First-principles data

formula, symmetry, system, method, remark, calculated energy gap between occupied and unoccupied states [eV]
AuCuIn2Te4, I-4, -, PBEsol, -, 0.000
trirutile Ta2VO6, -, "Hf(V) center, 1 in 4", r2SCAN+rVV10, not the ground state, 0.000